Calculated properties

Q: What does a mean-field microkinetic model on rev-vdW-DF2 (worse than guessing on published processes) give for Cu on Cu(111) by thermal ALD, Cu(P(CH3)3)(acac)/SiH4 (doses: 10 Pa for 2 s then 100 Pa for 10 s, with 5 s purges, acac: acetylacetonate) (remark: this model missed its lab check; the model has no sink for the precursor's carbon, so any that stays limits growth; no growth of Cu, with solid SiO2 favoured; that may be false, as this functional puts deposition too far uphill; a gap in growth may be false, as a full layer can jam in the model)?
A: The net Cu growth per cycle (200 °C) is 0.0052 atoms/nm², the net Cu growth per cycle (300 °C) is 0.018 atoms/nm² and the net Cu growth per cycle (400 °C) is 0.00 atoms/nm².